formula; symmetry; theory; result
Zn2CdTeO6; R3, No. 146; SevenNet-l3i5+D3(BJ) (machine-learned potential); "Hill shear modulus 41.03 GPa; polycrystalline Young's modulus (Hill) 112.3 GPa; single-crystal elastic constant C11 230.0 GPa; single-crystal elastic constant C12 138.1 GPa; single-crystal elastic constant C13 93.65 GPa; single-crystal elastic constant C33 188.5 GPa"
Sr2CaPbTe4; P2/m, No. 10; DFT-r2SCAN; volume 36 Å³ per atom